DFT results

Formula; Space group; System; Theory; Result
Pt9Zr2Y; P4/mmm, #123; niobium replacing zirconium, sublattice concentration 1/4; r2SCAN meta-GGA; "a 4.037 angstrom; c lattice constant 12.13 angstrom; average nearest-neighbor distance at the 12-coordinate dopant site 2.810 angstrom; volume change per atom -0.518 %"
MnFe2Al; I4/mmm; Ni substituting for Al, 1 in 8; GGA-PBEsol; "a 3.950 angstrom; c lattice constant 5.593 angstrom; average nearest-neighbor distance at the 8-coordinate dopant site 2.398 angstrom; volume change per atom -0.382 %"
L12 Pd3Ti; Pm-3m, #221; scandium replacing titanium, Sc doping level: 25%; r2SCAN meta-GGA; "a 3.911 angstrom; average nearest-neighbor distance at the 12-coordinate dopant site 2.793 angstrom; volume change per atom 1.389 %"
HfS2; -; sheet; r2SCAN meta-GGA; "a 3.639 angstrom; z_max − z_min of the atomic positions 2.859 angstrom"
Fe4GaAl3; Pmmm; -; GGA-PBEsol; "a 2.853 angstrom; lattice parameter b 4.020 angstrom; c lattice constant 8.045 angstrom"
ZnTe; P6422, #181; sulfur replacing tellurium, sublattice concentration 1/12; GGA-PBEsol; "a 4.224 angstrom; c lattice constant 9.496 angstrom; average nearest-neighbor distance at the 4-coordinate dopant site 2.415 angstrom; volume change per atom -2.806 %"
AgBaTeF; P4/nmm, #129; cadmium replacing silver, Cd doping level: 25%; r2SCAN meta-GGA; "a 4.567 angstrom; c lattice constant 9.930 angstrom; average nearest-neighbor distance at the 8-coordinate dopant site 3.137 angstrom; volume change per atom 3.247 %"
Sn3PtSr3; P-1, #2; germanium replacing tin (next to 1 Pt and 1 Sn), sublattice concentration 1/12; r2SCAN meta-GGA; "a 4.803 angstrom; lattice parameter b 6.361 angstrom; c lattice constant 15.03 angstrom; average nearest-neighbor distance at the 2-coordinate dopant site 2.723 angstrom; volume change per atom -1.250 %"
Nb2GaC MAX phase; P63/mmc; Mg substituting for Ga, 1 in 8; r2SCAN meta-GGA; "a 3.133 angstrom; c lattice constant 13.73 angstrom; average nearest-neighbor distance at the 12-coordinate dopant site 3.020 angstrom; volume change per atom 0.949 %"
NbZrHfN3; P-6m2, #187; titanium replacing hafnium, sublattice concentration 1/8; r2SCAN meta-GGA; "a 3.089 angstrom; c lattice constant 16.46 angstrom; average nearest-neighbor distance at the 6-coordinate dopant site 2.226 angstrom; volume change per atom -0.690 %"
CrB-type YSi; Cmcm; Sn substituting for Si, 1 in 16; r2SCAN meta-GGA; "a 4.306 angstrom; lattice parameter b 10.62 angstrom; c lattice constant 3.865 angstrom; average nearest-neighbor distance at the 2-coordinate dopant site 2.697 angstrom; volume change per atom 1.688 %"
InSc6N7; I4/mmm, #139; oxygen replacing nitrogen (site 2 of 4), O doping level: 7.14%; r2SCAN meta-GGA; "a 3.189 angstrom; c lattice constant 31.75 angstrom; average nearest-neighbor distance at the 6-coordinate dopant site 2.275 angstrom; volume change per atom -0.332 %"
AlTa4S8; F-43m, #216; bromine replacing sulfur (3-fold site), Br doping level: 12.5%; r2SCAN meta-GGA; "a 10.03 angstrom; average nearest-neighbor distance at the 3-coordinate dopant site 2.567 angstrom; volume change per atom 1.472 %"
Pt2Al; -; (100) film, about 11 Å thick; GGA-PBEsol; "a 4.062 angstrom; lattice parameter b 7.916 angstrom; average distance from each atom to its closest neighbor 2.557 angstrom; z_max − z_min of the atomic positions 9.942 angstrom"
TiSn3S8; P3m1; -; r2SCAN+D3(BJ); "a 3.604 angstrom; c lattice constant 23.65 angstrom"
MoTiZr3C5; Cm, #8; -; r2SCAN meta-GGA; "a 5.586 angstrom; lattice parameter b 3.225 angstrom; c lattice constant 13.30 angstrom"